{"compound": "cyclo[C(C(C)(CH3))CHCHC(CH2)CHCH]* + O* → cyclo[C(C(C)(CH3))CHCHC(CH)CHCH]* + OH* on Ru(10-11)", "method": "r2SCAN+rVV10//rev-vdW-DF2", "remark": "not checked against measurements", "reaction energy (each species adsorbed separately) [eV]": 0.43}